Calculated properties

| Formula | System | Method | Remark | Initial-state O 1s core-level binding energy shift relative to the O average in the defect-free film [eV] | O 1s binding energy shift in the initial-state approximation, relative to the same atom without the defect [eV] |
|---|---|---|---|---|---|
| amorphous InGaZnO4 | O atom (bonded to 1 In, 1 Ga and 1 Zn; 3.73 Å from the defect) at an O vacancy (charge +2; the missing O was bonded to 1 Ga and 2 Zn; nearest metals Zn at 2.0 Å, Zn at 2.0 Å, Ga at 2.6 Å, Ga at 2.9 Å and In at 3.7 Å) | r2SCAN meta-GGA | not checked against measurements; a learned potential made the glass; includes a lasting rearrangement of the glass; without the cell's charged background, about 0.2 eV higher per unit of positive charge; with the core hole its sign may differ | 0.27 | -0.12 |